triclinic CaGe2O5, boron replacing germanium (site 1 of 3), substituted fraction x = 1/8 by PBEsol → net μ_spin per cell 1 μB, maximum site-projected spin moment 0.410 μB